Calculated properties

Formula & Space group & System & Functional & Remark & Result \\
\hline
amorphous ternary oxide containing gallium and zinc in a mole ratio of 1 to 1 & - & O atom (bonded to 2 Ga and 1 Zn; to 2 Ga and 2 Zn without the defect; 2.19 Å from the defect) at an O vacancy (charge +2; the missing O was bonded to 2 Ga and 2 Zn; nearest metals Ga at 2.2 Å, Zn at 2.4 Å, Zn at 2.5 Å, Ga at 2.6 Å and Ga at 3.2 Å) & r2SCAN & not checked against measurements; a learned potential made the glass; without the cell's charged background, about 0.2 eV higher per unit of positive charge; with the core hole its sign may differ & initial-state ΔBE(O 1s) vs. the O mean in the defect-free film 0.50 eV; O 1s binding energy shift in the initial-state approximation, relative to the same atom without the defect 0.70 eV \\
amorphous multicomponent oxide with In, Ga and Zn cations in a mole ratio of 5:1:3 & - & In atom (with a share of the trapped electrons; neighbours O at 2.16, 2.23, 2.24, 2.25 and 2.52 Å; nearest metal Zn at 2.75 Å; 2.0 Å from the defect) at an O vacancy (charge 0; the missing O was bonded to 3 In and 1 Zn; nearest metals Zn at 1.7 Å, In at 2.0 Å, In at 2.2 Å, In at 2.8 Å and Zn at 3.0 Å) & HSE06 on r2SCAN geometries & such values missed their lab check, which had only other elements; a learned potential made the glass; it may ionize in a larger cell; the sign means little, as η is near 1 & nuclear quadrupole interaction constant C_Q(¹¹⁵In) 180 MHz; asymmetry ηQ of the quadrupole coupling tensor 0.95 \\
amorphous SiO2 on monolayer MoS2 & - & O atom (bonded to 2 Si at 1.62 Å with an angle of 129°; 5.3 Å from the defect's centre; 6.3 Å into the amorphous SiO2 from the interface) at an O vacancy (charge 0; 2.7 Å into the amorphous SiO2 from the interface) in a stack & PBEsol ΔSCF on HSE06+D3(BJ) geometries & atoms' shifts narrowly missed their lab check; one small model of the interface & ΔBE(O 1s) vs. the interior mean of defect-free amorphous SiO2 -0.16 eV; initial-state contribution to the O 1s core-level shift relative to the mean line position inside defect-free amorphous SiO2 -0.15 eV; O 1s binding energy shift arising from final-state effects, relative to the average line inside the amorphous SiO2 in the absence of the defect -0.01 eV \\
the gas-phase ligand exchange ReF6 + AlCl3 → ReClF5 + AlCl2F & - & - & transition-state theory with Eckart tunneling on PBE0-D3(BJ)//ωB97X-D3(BJ) & not checked against measurements; overstated, as the saddle lies below the reactants; strong spin-orbit coupling is left out & decadic logarithm of the reaction rate constant in cm³ per molecule per second at 100 °C in the high-pressure limit -15.0; decadic logarithm of the reaction rate constant in cm³ per molecule per second at 200 °C in the high-pressure limit -15.0; decadic logarithm of the reaction rate constant in cm³ per molecule per second at 300 °C in the high-pressure limit -15.0; decadic logarithm of the reaction rate constant in cm³ per molecule per second at 400 °C in the high-pressure limit -15.0 \\
cubic Y2O3 & Ia-3 & Zr on Y's site next to a vacancy of Y, charge -1, spin 1/2, on the Y site with 6 O at a mean 2.28 Å and the Y site with 6 O at a mean 2.28 Å, about C1 symmetry, nucleus: O with 3 Y at 2.15 to 2.20 Å, 3.19 Å from the atom with the most spin & HSE06 & this charge is never the stable one & smallest-magnitude principal value of the ¹⁷O hyperfine tensor 0.66 MHz; ¹⁷O principal hyperfine coupling constant (middle by magnitude) 0.89 MHz; ¹⁷O A-tensor eigenvalue of largest magnitude -11.0 MHz; core correction A1c to the ¹⁷O Fermi-contact hyperfine coupling 3.28 MHz \\
rutile (titanium dioxide) & - & Ni_Ti, charge +1, spin 1/2, about C1 symmetry, nucleus: O with 1 Ni at 1.85 Å and 2 Ti at 2.19 to 2.24 Å, with the most spin & DD-PBE0 on HSE06 geometries & this charge is never the stable one; the ground state is unsure & isotropic ¹⁷O HFCC -41.8 MHz; uniaxial hyperfine constant b of the oxygen-17 nucleus (A∥ = a + 2b) -121 MHz; ¹⁷O CQ -10.3 MHz; Voronoi atomic spin population ρ 0.827 electrons \\
fluorinated (-111) facet of m-ZrO2 carrying 18.0 F per square nanometre & - & reaction Zr(OCH3)* + F* + Si(CH3)3(OCH3)(g) → Zr(OCH3)2* + SiF(CH3)3(g) at a top Zr atom (originally bonded to 6 F; already out on the surface, 6.4 Å from its lattice site), in a rebuilt form of the surface, 1.33 nm² cell & HSE06-D3(BJ)//r2SCAN+rVV10 & not checked against measurements; includes a rearrangement of the surface; the surface has many rebuilt forms, and lower ones may exist; the surface is metastable, as it has a lower form & reaction energy of the ligand's uptake -0.56 eV \\
AlN(0001), with OH on three in four of the top Al atoms and H2O on the rest, after adsorbing 1.0 HCl per nm² & - & 1.00 nm² cell & r2SCAN+rVV10 & a rebuilt layer, which a real surface needn't reach; the polar slab has an unscreened field; the starting surface has a lower form & HOMO level of the slab's upper half relative to vacuum -7.30 eV; local LUMO energy in the slab's upper half (vacuum level as zero) -2.45 eV \\
Al on Hf's site in a stack of amorphous HfO2 and amorphous SiO2 between TiN(001) electrodes with 1.7 more O per nm² & - & 5.8 Å from the electrode's outer plane at interface 1 (with the amorphous HfO2), in the amorphous HfO2, at a site bonded to 7 O, 8.6×10¹³ per cm² & LAK & one site in one model; the charge is unsure & defect charge state q at the Fermi level of the electrode -1 e \\
HfSiO4 & I41/amd & Sn on Hf's site, charge +1, spin 1/2, about C1 symmetry, nucleus: O with 1 Si at 1.66 Å and 2 Hf at 2.20 to 2.27 Å, 2.35 Å from the atom with the most spin & r2SCAN on HSE06 geometries & in a test radical the isotropic part was over 25% off the all-electron value & isotropic ¹⁷O HFCC -56.4 MHz; uniaxial hyperfine constant b of the oxygen-17 nucleus (A∥ = a + 2b) -50.9 MHz \\
first transition state in the aqueous oxidation of the Si-H bond of SiH(SiH3)2-H (a cluster model of silicon) by H2O2 & - & 1 further explicit water, etchant at 1 mol/L, multistep oxidation; at this point: Si-O forms & B3LYP-D4/C-PCM & - & interatomic distance r(Si-H) for the bond to the departing group 1.531 Å; magnitude of the imaginary frequency ν‡ 88 cm^-1; forming Si–O bond distance 2.304 Å; forming bond–leaving group bond angle 175 deg \\
hydroxylated (101) face of α-cristobalite SiO2 with 4.9 OH nm⁻² present as single silanols & - & band of the Si-O stretch of OH bonded to Si (mixed with the bend of OH bonded to Si; motion of the slab's own bonds; 6 modes per cell) at the reacting site before the step O-H* + SiMe3(NMe2) → O-SiMe3* + HNMe2, 1.6 nm² cell & r2SCAN+rVV10 & such values missed their lab check in r2SCAN+rVV10 & harmonic wave number of the lowest-energy mode in the band 890 cm^-1; harmonic wavenumber of the highest mode in the band 956 cm^-1; harmonic IR band position for out-of-plane polarization 921 cm^-1; harmonic IR band position for light polarized parallel to the surface 913 cm^-1 \\
bare θ-TaN(0001), ending in Ta & - & O atom (in C2H3O; bonded to C, and to 3 Ta of the surface) of reacted acetic acid (split into C2H3O (on Ta), O (on Ta) and H (on Ta)), coverage 1.12 per nm² & r2SCAN ΔSCF on r2SCAN+rVV10 geometries & not checked against measurements; the surface is metastable, as it has a lower form; other products may be lower & O 1s BE shift (after adding the work function of the surface without adsorbates, reference: O attached to C in AcOH vapor) -0.78 eV; O 1s BE shift, initial-state part (adsorbate-free surface WF added, reference: O bonded to C in gas-phase AcOH) 3.46 eV; O 1s BE shift due to final-state effects, referenced to O bound to C in AcOH vapor (WF of the adsorbate-free surface added to the BE) -4.24 eV \\
reaction Co(iPr-amd)2(g) + 2 SiH4(g) → CoSi2(s) + 4 CH3CCH(g) + 2 CH3CN(g) + 10 H2(g) + N2(g) & - & iPr-amd: N,N'-diisopropylacetamidinate & optB88-vdW//rev-vdW-DF2 & this method missed its lab check, putting depositions too far uphill & reaction energy without zero-point or thermal corrections 10.87 eV; reaction Gibbs energy at 200 °C with all gaseous species at partial pressures of 1 bar -0.77 eV; reaction Gibbs energy at 300 °C with all gaseous species at partial pressures of 1 bar -2.78 eV; reaction Gibbs energy at 400 °C with all gaseous species at partial pressures of 1 bar -4.80 eV \\
dissociation of adsorbed SiClI into adsorbed SiI and Cl on Ni/Si-terminated NiSi(010) (b < a < c setting) & - & - & RPBE//rev-vdW-DF2 & not checked against measurements & reaction energy at infinite separation of the adsorbed species -0.29 eV \\
gallium arsenide & - & B_Ga-v_As pair, charge 0, spin 1/2, about Cs symmetry, nucleus: Ga with 4 As at 2.45 to 2.47 Å, 3.63 Å from the atom with the most spin, mean of 3 alike & PBEsol on HSE06 geometries & this charge is never the stable one; the isotropic part lacks core polarization & isotropic hf interaction constant a of ⁶⁹Ga 328 MHz; ⁶⁹Ga anisotropic hyperfine parameter b (A∥ = a + 2b) 5.99 MHz \\
indium gallium zinc oxide & R3m & Ce_Ga, ordered model, charge +1, no free-carrier scattering, 1e20 defects/cm³ & r2SCAN + T-matrix and Boltzmann transport & this method missed its lab check on dopants that give free carriers; the defect's scattering is probably a little low; the real, disordered material conducts heat much less well & ⟨τph-def⁻¹⟩ at 0.5 THz 0.021 ns⁻¹; ⟨τph-def⁻¹⟩ at 1 THz 0.43 ns⁻¹; ⟨τph-def⁻¹⟩ at 1.5 THz 4.2 ns⁻¹; ⟨τph-def⁻¹⟩ at 2 THz 48 ns⁻¹; ⟨τph-def⁻¹⟩ at 3 THz 72 ns⁻¹; ⟨τph-def⁻¹⟩ at 4 THz 38 ns⁻¹ \\
shorted capacitor of wurtzite Al0.67Sc0.33N (0001) on Pt(111) and under W-ended WN(0001) & - & 8 cation planes thick, ordered alloy with zigzag chains of the rarer cation, fcc Pt and NiAs-type WN strained to fit the film, abrupt single-domain model, polarized toward the top interface, planes counted from the interface that the polarization points away from & r2SCAN+rVV10 & not checked against measurements & average atoms-in-molecules (AIM) charge per cation in cation layer 7 2.23 e; average atoms-in-molecules (AIM) charge per cation in cation layer 8 2.10 e \\
gaseous PCl2 & - & name: phosphorus dichloride & G0W0@ωB97X-D3(BJ)//ωB97X-D3(BJ) & not checked against measurements & binding energy of occupied level 7 counted down from the HOMO, degenerate levels counted once 14.0 eV; binding energy of occupied level 8 counted down from the HOMO, degenerate levels counted once 15.1 eV; binding energy of occupied level 9 counted down from the HOMO, degenerate levels counted once 18.9 eV; binding energy of occupied level 10 counted down from the HOMO, degenerate levels counted once 19.8 eV; binding energy of occupied level 11 counted down from the HOMO, degenerate levels counted once 25.7 eV; binding energy of occupied level 12 counted down from the HOMO, degenerate levels counted once 27.0 eV \\
a Ge dangling bond (backed by two Si and one Ge) with added OH near the interface of SiO2 on relaxed Si0.5Ge0.5(001) & - & 0.5 Å into the Si0.5Ge0.5 from interface 2 & HISS & one site in one model; the site was built around H, so may be tight; a lower structure may be missing; the passivant doesn't stay bonded at the defect; the defect moves or rebonds away from this site; its rebonding leaves an atom further out short of a bond; its depth differs with its charge; not checked against measurements & EB vs. free OH radical, positive if bound, constant charge -1 2.41 eV \\
reaction of SiH(CH3)(NH2)2 with NH3 to form SiH(NH2)3 and CH4 in the gas phase & - & - & ωB97X-D3(BJ) & - & singlet TS entropy relative to isolated reactants (T = 298 K, p = 1 bar) -173.0 J/(mol K); ΔZPVE from the separated reactants to the singlet TS 1.4 kJ/mol \\
amorphous In-Ga oxide (In:Ga = 1:5) & - & O atom (bonded to 3 Ga at 1.86 to 1.95 Å) (the lower in coupling of 2 such), defect-free, quenched sample 7 & r2SCAN with semicore states & such values missed their lab check; a learned potential made the glass & ¹⁷O quadrupole coupling C_Q (eQV_zz/h) 4.96 MHz \\
reactant complex of the gas-phase reaction Al(CH3CH(CH3)O)(CH3)2 + Si(OH)3(Si(OH)3) → Al(CH3CH(CH3)O)(Si(OH)3)(CH3) + Si(OH)3(CH3) & - & singlet; second reactant: a molecular model of an oxygen vacancy, which is an Si-Si bond; surface modeled: silica & PBE0-D3(BJ)//ωB97X-D3(BJ) & not checked against measurements & enthalpy relative to the separated reactants at 298 K -122.6 kJ/mol \\
thermal ALD of Ni2Al3 on Al-terminated Ni2Al3(10-11) from Ni(dmap)2, then AlH3(N(CH3)3) & - & doses: 10 Pa for 2 s then 100 Pa for 10 s, with 5 s purges, dmap: 1-dimethylamino-2-propoxide & a mean-field microkinetic model on rev-vdW-DF2 (worse than guessing on published processes) & this model missed its lab check; growth from the precursor alone may be false; the precursor already loosens a ligand as it lands; the model has no sink for the precursor's carbon, so any that stays limits growth; saturation is unsure, as dense layers rebuild the surface; by-products leave only because the model's crowding weakens their binding; the cycles deposit an excess of the co-reactant's metal, off the film's composition, with solid Al2O3 favoured; the co-reactant alone keeps depositing its own metal; not yet steady & net areal density of Al atoms added per cycle at 300 °C 1.1e+07 atoms/nm²; net areal density of Ni atoms added per cycle at 300 °C 1.6 atoms/nm² \\
the aqueous reaction S(O)2(OH)(OOH) + SiH(GeH3)3 → H2SO4 + SiH(GeH3)2(OGeH3) & - & undissociated molecules at 1 mol/L in pure water, no explicit solvent & DLPNO-CCSD(T)/CBS//B3LYP-D4 plus ωB97M-V/SMD solvation & checked against only a few measurements & reaction Gibbs energy ΔrG at 25 °C -434.3 kJ/mol \\
the gas-phase dissociative ionization e⁻ + Mo(NMe2)2 → Mo(NMe2)⁺ + NMe2 + 2 e⁻ & - & - & CCSD(T)//ωB97X-D3(BJ) & not checked against measurements & thermodynamic threshold energy at 0 K 9.43 eV \\
amorphous Ta2O5 between TiN(001) electrodes with 5.2 more O per nm² & - & Ta atom (bonded to 6 O at 1.87 to 2.18 Å; bonded to the added O; 3.2 Å into the amorphous Ta2O5 from the electrode's outer plane) at interstitial O (1.8 Å into the amorphous Ta2O5 from the electrode's outer plane) in a stack & r2SCAN ΔSCF & atoms' shifts narrowly missed their lab check; one small model of the interface; includes a wider rearrangement of the stack; a final state screened by an electron from the metal, up to 1 eV under the poorly screened one; the shift's zero is unsure by a few tenths of an eV & Ta 4f CLS vs. the mean BE 3–5.5 Å from the metal in defect-free a-Ta2O5 -0.19 eV \\
gallium nitride & - & Ag_i, charge +1 & r2SCAN & such values missed their lab check & initial-state EB(defective) − EB(pristine) for N 1s, averaged over 2 atoms 1.9 Å from the defect center 0.73 eV; initial-state N 1s core-level shift ΔEB with respect to the perfect crystal for the atom at 2.4 Å from the defect centre 0.57 eV; initial-state N 1s core-level shift ΔEB with respect to the perfect crystal for the atom at 2.7 Å from the defect centre -0.32 eV; initial-state N 1s core-level shift ΔEB with respect to the perfect crystal for the atom at 3.1 Å from the defect centre 1.03 eV; initial-state EB(defective) − EB(pristine) for N 1s, averaged over 2 atoms 3.5 Å from the defect center 0.51 eV \\
hydrogen-terminated silicon (100)-(2×1) with one hydrogen atom at each end of every dimer & - & band of the symmetric Ir-O stretch of O bonded to C and Ir (mixed with the C-C stretch of CH3 bonded to C; one mode per cell) at the reacting site after the step Si-H* + Ir(acac)3 → Si-Ir(acac)2* + Hacac, 1.2 nm² cell & rev-vdW-DF2 & the product may have lower forms & harmonic vibrational frequency 470 cm^-1 \\
Ga atom inserted into amorphous TaC & - & relaxed from the largest voids, mean over sites & RPBE on r2SCAN geometries & the same calculation in r2SCAN missed its lab check; a learned potential made the glass; the glass settled further at some sites; an estimate, as the glass settled further at some sites; a lower path may be missing; other atoms move most in some hops; single hops understate the barrier to diffusion & E_sol at the saddle point of the easiest hop, referenced to bulk Ga 2.31 eV \\
free-standing (100) slab of polar orthorhombic (Pca21) ZrO2 with 6 cation layers & - & polar axis c, 1×2 cell, bare, doped with 1 La for Zr and 1 F for O per 51 Å² cell, dopants in the second cation layer & PBEsol on r2SCAN+rVV10 geometries & the same calculation in r2SCAN+rVV10 missed its lab check & E_seg vs. slab center (negative favors segregation) -0.586 eV per La \\
hexagonal GaN (P63mc) with In substituting for 6.25% of the Ga atoms (2.7×10²¹ cm⁻³) & - & periodic array of neutral dopants, at the undoped r2SCAN lattice, no spin-orbit coupling & LAK on r2SCAN geometries & not checked against measurements & free-carrier-to-dopant ratio n_free/N_dop (carriers in host bands) 0.00 \\